According to optB88-vdW, C4Cl6Ge2O4Ru (space group P21/c) (at 1 GPa) (remark: doubtful) has a hole mass (harmonic mean over directions) of 3.831 m_e.
According to rev-vdW-DF2, HfZr4Se5Te5 (space group P3m1) (+3% [1-100] uniaxial strain) has a volume of 28.0 Å³ per atom.
According to PET-OMat-S (machine-learned potential), PtPdSb4 (space group P4/mmm) has a volume of 24.3 Å³ per atom.
At the DFT (PBEsol) level, Sc4RuCo (space group P4/mmm) shows a density of states within about 0.2 eV of the Fermi level of 0.710 states/eV per atom, a spin polarisation near the Fermi level of -1.53 %, a largest spin moment on one atom of 0.684 μB, a magnetocrystalline anisotropy (positive for an easy axis) of 0.000 meV/atom, a magnetocrystalline anisotropy per volume (positive for an easy axis) of -0.002 MJ/m³ and an orbital moment of the most magnetic element of 0.034 μB.